Computed values

* first transition state in the aqueous cleavage of the Si-F bond of Si(SiH3)3-F (a cluster model of silicon after a halogen's etch) by water (helped by F⁻), 3 further explicit waters, etchant at 1 mol/L, associative path; at this point: Si-O forms and 2 H transfers: B3LYP-D4/C-PCM Si-F distance (bond to the leaving group) 1.867 Å, magnitude of the imaginary frequency 431 cm-1, Si-O distance (forming bond) 1.853 Å, angle between the forming bond and the bond to the leaving group 178 degrees
* the reaction CHC(CF3)O* → CC(CF3)O* + H* on Ru(0001): harmonic transition-state theory on optB88-vdW//rev-vdW-DF2 (remark: the same calculation in rev-vdW-DF2 missed its lab check on barriers) log10 of the forward rate constant in s⁻¹ (200 °C) 8.8, log10 of the forward rate constant in s⁻¹ (300 °C) 9.6, log10 of the forward rate constant in s⁻¹ (400 °C) 10.1, log10 of the backward rate constant in s⁻¹ (300 °C, per site at unit coverages) 7.8
* CH₃-functionalized a-SiO₂ with 4.1 Si-CH₃ sites per nm², Al atom (in C4H10Al; bonded to 2 C, and to O of the surface) of reacted AlEt3 (split into C4H10Al (on O) and C2H5 (on Si)), coverage 0.69 per nm²: r²SCAN ΔSCF on r²SCAN+rVV10 geometries (remark: its lab check passed, but had no case like this; one small patch, and a learned potential made the glass; its calibration, in a metal, may not carry over; other products may be lower) core-level Al 2p3/2 binding energy (from the vacuum level of the adsorbate-free surface, calibrated to one measured line) 79.12 eV
* gadolinium-doped ZrO₂ in the polar Pca2_1 phase, Gd on 6.25% of cation sites with compensating V_O on 1.56% of O sites, (111) film at 0% biaxial strain, one quasi-random Zr30Gd2O63 cell, uniform polarization reversal with the polar and spacer layers swapping roles: DFT-r2SCAN (remark: the same calculation in r2SCAN+rVV10 missed its lab check; real films switch at far lower fields) intrinsic coercive field from the path's steepest slope (forward) 5.1 MV/cm, intrinsic coercive field from the path's steepest slope (backward) 5.1 MV/cm
* gaseous GeEt2Cl2, name: dichlorodiethylgermane: ωB97M-V//ωB97X-D3(BJ) change in the cation's energy on relaxing from the neutral's geometry -0.64 eV
* C (Fd3̄m, No. 227), Cᵢ–Cᵢ, charge +1, C2h symmetry: PBEsol at r²SCAN's lattice (remark: the defect has a further local mode, which wasn't calculated) mean distance from C to 3 C neighbours (for the other of the defect's two C) 1.339 Å, mean distance from C to 3 C neighbours (for one of the defect's two C) 1.339 Å
* gaseous MoCl2I, name: dichloroiodomolybdenum: ωB97X-D3(BJ) Mo-Cl distance (center to ligand) 2.235 Å, Mo-I distance 2.554 Å, Cl-Mo-Cl angle 122 degrees, Cl-Mo-I angle 119 degrees
* SiO₂/Si(001), Si atom (bonded to 4 Si at 2.35 to 2.37 Å; 2.0 Å into the Si from the interface) in a stack: HSE06 ΔSCF (remark: atoms' shifts narrowly missed their lab check; one small model of the interface; the frozen core made Si's shifts 12% too large in test molecules) core-level Si 2p binding-energy shift (relative to the mean line inside the Si) -0.01 eV
* F-covered Rh(111) (4.0 F atoms per nm² on the terrace), etch step *RhF + *F → RhF2(g) (the Rh is an adatom, and takes F from the terrace), 0.99 nm² cell: r²SCAN+rVV10 (remark: not checked against measurements; r2SCAN+rVV10's magnetism here may be an artefact; the open-shell product is less sure) desorption energy of the gaseous product 3.40 eV
* an isolated pair of neutral P and Cd atoms, lowest electronic state found, spin-unrestricted: scalar-relativistic r²SCAN net number of unpaired spins (0.6 Å apart) 1, net number of unpaired spins (0.7 Å apart) 1, net number of unpaired spins (0.8 Å apart) 1, net number of unpaired spins (0.9 Å apart) 1, net number of unpaired spins (1 Å apart) 1, net number of unpaired spins (1.1 Å apart) 1
* substitutional Mg at a site 3.1 Å below the W(100) surface: rev-vdW-DF2 height of Mg above the clean surface's top atoms -3.07 Å, displacement of Mg from the lattice site 0.01 Å, distance from Mg to the nearest W 2.76 Å, Bader charge of Mg 1.50 e, largest displacement of a host atom 0.06 Å
* interstitial H at the coincidence interface of C54 TiSi2(001) with Ta-terminated WC-type TaN(0001), most stable site, one solute atom per 1.38 nm², matched at 7:19 surface cells, rotated by 4.2°, TaN strained by -1.2% and -1.8%, with a the shortest axis and c the longest: DFT-r2SCAN (remark: an idealized interface, with no sites tried inside the TaN; the host has moments that may be an artifact) shortest H-Ta distance from the solute 1.92 Å, shortest H-Ti distance from the solute 1.94 Å, shortest H-Si distance from the solute 2.43 Å, Bader charge of the H solute -0.67 e, Voronoi volume of the H solute 9.6 Å³
* an isolated pair of neutral Zr and In atoms, lowest electronic state found, relative to the separate atoms: scalar-relativistic PBE0 (remark: not checked against measurements) interaction energy (0.7 Å apart) 973.1 eV, interaction energy (0.8 Å apart) 577.8 eV, interaction energy (0.9 Å apart) 352.8 eV, interaction energy (1 Å apart) 224.2 eV, interaction energy (1.1 Å apart) 147.2 eV, interaction energy (1.2 Å apart) 98.75 eV
* reaction Si2H6* + Br* → SiH3SiH2* + HBr* on Si-terminated ZrSi2(021) (axes c < a < b): rev-vdW-DF2 (remark: not checked against measurements; a pose with a barely broken bond is lower) reaction energy (each species adsorbed separately) 0.63 eV
* single Mo adatom on a pseudomorphic Ag monolayer on Mo(110): r²SCAN+rVV10 (remark: this method missed its lab check on metal adatoms; the clean slab's structure differs between functionals; the added element's arrangement is assumed) adsorption energy from the free atom (negative if bound) -2.173 eV
* bare bixbyite In2O3(111), reaction In* + 3 HCl(g) + NH3(g) → In vacancy holding 3 H + InCl3(NH3)(g) at a top In atom (originally bonded to 5 O), 1.78 nm² cell: rev-vdW-DF2//r²SCAN+rVV10 (remark: not checked against measurements; the last uptake includes an O atom's return to its site) overall reaction energy per atom removed -2.46 eV
* Pb-doped rutile TiO₂ with 1 Pb replacing Ti and 1 O vacancy per 12 formula units, lowest arrangement found, stress-free, space group Pm, the ideal rutile cell's axes a ≤ b: DFT-PBEsol (remark: the same calculation in r2SCAN+rVV10 missed its lab check; the rutile cell is partly reconstructed; the rutile cell can't hold a distortion that may lower it; the cell is polar, so this may be a frozen ferroelectric's response; undoped rutile TiO2 comes out much too soft) soft-mode frequency along a 154 cm-1, soft-mode frequency along b 154 cm-1, soft-mode frequency along c 62 cm-1, soft-mode share of the ionic permittivity along a 0.29, soft-mode share of the ionic permittivity along b 0.29, soft-mode share of the ionic permittivity along c 0.43
* RuSi (Pm3̄m, No. 221), randomly located oxygen interstitial defects (O_i), 6.1 per 100 lattice sites: DFT-PBEsol shortest distance from O to the nearest O 2.33 Å, shortest distance from O to the nearest Ru 2.00 Å, shortest distance from O to the nearest Si 1.62 Å, shortest distance from Ru to the nearest Ru 2.68 Å, shortest distance from Ru to the nearest Si 2.27 Å, shortest distance from Si to the nearest Si 2.52 Å
* an O vacancy in amorphous In-Ga-Zn oxide (In:Ga:Zn = 1:4:1), 174-atom sample no. 8, Fermi level at the conduction band minimum, against ½O2: DD-PBE0 (remark: a learned potential made the glass; not checked against measurements) lowest formation energy plus long-range migration barrier (charge +2) 5.27 eV
* CH₂CHC adsorbed on the N termination of epsilon-TaN(101̄1): optB88-vdW//rev-vdW-DF2 (remark: the same calculation in rev-vdW-DF2 missed its lab check) formation energy (against CH4(g) and H2(g)) 1.99 eV
* electron-impact cracking of CFBrI₂ gas to CFI₂⁺ + Br + 2e⁻: r²SCAN-D4//ωB97X-D3(BJ) thermochemical threshold energy at 0 K 9.99 eV
* gas-phase reaction Ge(NMe2)3 → Ge(NMe2)2 + NMe2: a collision-limit estimate on r²SCAN-D4//PBE0-D3(BJ) (remark: not checked against measurements) log10 of an upper bound on the high-pressure rate constant in s⁻¹ (200 °C) 8.0, log10 of an upper bound on the high-pressure rate constant in s⁻¹ (300 °C) 9.9, log10 of an upper bound on the high-pressure rate constant in s⁻¹ (400 °C) 11.3
* the gas-phase dissociative ionization e⁻ + CuCp(CNMe) → Cu(CNMe)⁺ + Cp + 2 e⁻, CNMe: methyl isocyanide: B2GP-PLYP-D3(BJ)//ωB97X-D3(BJ) (remark: not checked against measurements) thermochemical threshold energy at 0 K 9.38 eV
* a-InGaZnO₄ surface, OH coverage 6.9 nm⁻², reaction O-H* + O-ZnEt* → (O)2Zn* + C2H6 (later ligand exchange; following O-H* + ZnEt2 → O-ZnEt* + C2H6; the grafted Zn is bonded to two O of the surface), 1.16 nm² cell: r²SCAN+rVV10 (remark: not checked against measurements; one patch of a glass that a learned potential made) reaction energy (to the separated products, at the best site found) 1.13 eV
* SiCl₃OH(ads) → SiCl₃(ads) + OH(ads) on hexagonal MoSi₂(101̄1) (Si termination): rev-vdW-DF2 O-Si distance in the transition state (breaking bond) 1.90 Å, magnitude of the transition state's imaginary frequency (rigid slab) 39 cm-1, net Bader charge on the adsorbate in the transition state -0.56 e, zero-point correction to the forward barrier -0.01 eV
* t-Hf₀.₅Zr₀.₅O₂ (001) slab in vacuum (P42/nmc, 6 cation layers), indexed on a 3.6 × 3.6 × 5.2 Å cell, Hf and Zr in alternate planes, with 2 HF taken up on each face per 26 Å² cell: HSE06 on r²SCAN+rVV10 geometries (remark: this method missed its lab check; it may have no barrier to the lower form; sensitive to the arrangement of H; only metastable; the k-mesh can miss a band edge) ionisation energy (from the bulk band edge, mean of both faces) 8.80 eV
* (O₂)_i in amorphous In–Ga–Zn–O (In:Ga:Zn = 1:3:2), at a site beside a void where it rests at charge 0 as a triplet O2 molecule, with O bonded to no metal, and O bonded to no metal: DFT-HSE06 (remark: a learned potential made the glass; not checked against measurements, and a related check on crystals missed; one site in one model) transition level below conduction band (0/-2) 0.89 eV, transition level below conduction band (0/-1) 0.62 eV, transition level below conduction band (-1/-2) 1.15 eV
* shorted capacitor of monoclinic (P21/c) ZrO2 (001) between Si-ended CoSi2(001) electrodes, 8 cation planes thick, clamped to the polar phase's lattice, twofold axis a along the polar phase's long axis, fluorite-type CoSi2 strained to fit the film, abrupt single-domain model: PBEsol on r²SCAN+rVV10 geometries (remark: the same calculation in HSE06 missed its lab check) electron barrier (mean of both interfaces) 0.50 eV, hole barrier (mean of both interfaces) 3.20 eV
* Al (Fm3̄m, No. 225), in tension along [211], other stresses relaxed: DFT-r2SCAN volume change (at 1% tensile strain) 0.4 %, volume change (at 2.5% tensile strain) 1.1 %, volume change (at 5% tensile strain) 2.3 %, volume change (at 7.5% tensile strain) 3.7 %, volume change (at 10% tensile strain) 5.0 %, volume change (at 12.5% tensile strain) 6.3 %
* InP, Cuᵢ center, charge +1, no free-carrier scattering, 1e20 defects/cm³: PBEsol (partly with r²SCAN force constants) + T-matrix and Boltzmann transport (remark: the same calculation in r2SCAN missed its lab check on dopants that give free carriers; the defect's scattering is probably a little low; rough, as an atom is too loosely held to be harmonic) lattice thermal conductivity at 300 K (free paths limited by boundaries to 20 nm) 3.61 W/(m K), lattice thermal conductivity at 300 K (free paths limited by boundaries to 100 nm) 7.55 W/(m K), lattice thermal conductivity at 300 K (free paths limited by boundaries to 1000 nm) 13.6 W/(m K)
* InGaZnO₄ (R3m) doped with aluminum to 7.7×10²⁰ atoms/cm³ (6.25% of the zinc sites), crystal with Ga and Zn in separate layers, periodic array of neutral dopants, at the undoped r2SCAN lattice, no spin-orbit coupling: TASK on r²SCAN geometries (remark: not checked against measurements) shift of the valence band edge on doping (aligned at the host's cores) -0.062 eV, spectral weight kept by the valence band edge 85 %, share of the valence band edge on Al 0.1 %, shift of the conduction band edge on doping (aligned at the host's cores) -0.051 eV, spectral weight kept by the conduction band edge 100 %, share of the conduction band edge on Al 0.3 %
* an isolated pair of neutral Na and Ni atoms, lowest electronic state found, relative to the separate atoms: scalar-relativistic LDA (remark: not checked against measurements) interaction energy (0.15 Å apart) 10405.4 eV, interaction energy (0.2 Å apart) 5922.4 eV, interaction energy (0.25 Å apart) 3745.8 eV, interaction energy (0.3 Å apart) 2503.2 eV, interaction energy (0.35 Å apart) 1678.3 eV, interaction energy (0.4 Å apart) 1154.6 eV